DFT results

Within PBEsol+U, Ru$_7$Sr$_2$O$_{18}$ in P$\bar{1}$ is found to have an ion-clamped dielectric constant of 13.8, an ionic contribution to the dielectric constant of 13.4, a refractive index of 3.71, an optical anisotropy Δn of 0.285, a reflectance in the transparent region below the gap of 0.331 and an electronic polarizability of 60.6 Å³ per formula unit.
Ba3S4I2 in C2/c was studied in hybrid DFT (HSE06), where its ion-clamped dielectric constant equals 4.30, its refractive index equals 2.07, its optical anisotropy Δn equals 0.093, its reflectance in the transparent region below the gap equals 0.122 and its electronic polarizability equals 37.1 Å³ per formula unit.